Q: What does PBEsol give for B1 zinc(II) selenide (under 8 GPa pressure)?
A: The density of states within about 0.2 eV of the Fermi level is 0.320 states/eV per atom and the mean Fermi velocity is 5.286 10⁵ m/s.